Ge4S3Se in Cm by r2SCAN+rVV10 → a 9.097 Å, lattice constant b 7.026 Å, cell length c 7.594 Å, D_calc 3.977 g/cm3, ⟨d_NN⟩ 2.430 Å
As2BGa2P in Imm2, +3% biaxial (001) strain at constant perpendicular cell length by HSE06 → calculated smallest valence-to-conduction band gap at the same k-point 1.391 eV, directional harmonic mean hole mass ⟨1/m_h*⟩⁻¹ 0.189 mₑ, E_strained − E_unstrained 20.90 meV atom⁻¹, average in-plane stress (tensile positive) 5.705 GPa
Mo3MnAl2C2 in P3m1 by r2SCAN → D_calc 6.833 g/cm3, ⟨d_NN⟩ 2.240 Å, a 2.986 Å, cell length c 13.24 Å, avg. 1NN shell distance (Al site) 2.941 Å
LaAgIn4Ga2 in P4/mmm by r2SCAN → N(E) within ~0.2 eV of E_F 0.270 states/eV per atom
RuTeCl in P-1 by HSE06 (remark: doubtful: the cells may differ in a second way, such as a distortion that only some of them made, so their differences needn't come from the stated change) → calculated E_g 0.79 eV
AlCu2Rh2Ti3 in Pmm2, under biaxial strain of +1.6% in the (001) plane by r2SCAN → a 4.412 Å, lattice constant b 4.482 Å, cell length c 5.951 Å, D_calc 7.105 g/cm3, ⟨d_NN⟩ 2.507 Å, shortest bond length from Ti to its first coordination sphere 2.471 Å
GeO8Si2Sn in Pm by HSE06 → calculated smallest valence-to-conduction band gap at the same k-point 4.332 eV, directional harmonic mean hole mass ⟨1/m_h*⟩⁻¹ 1.366 mₑ
AuMg5Ga4 in R-3m by PBEsol → formation enthalpy -0.16 eV/atom
Nb3O8V in Pmmm by rSCAN → calculated E_g 0.00 eV
BrCl5Cs2Si in I4mm by HSE06 → effective mass of electrons 0.63 mₑ
Br2Pt in Pa-3, lattice fixed to that of PdBr2 by HSE06 → calculated E_g 0.00 eV
In2Mg5Pd in I4/mmm, +1% biaxial (001) strain at constant perpendicular cell length by optB88-vdW (remark: doubtful) → N(E) within ~0.2 eV of E_F 0.332 states/eV per atom